DFT results

- WO3 [P4/nmm], -3% biaxial strain in the (001) plane, other dimensions held: DFT-PBE (remark: doubtful) hole effective mass (harmonic mean over directions) 1.508 mₑ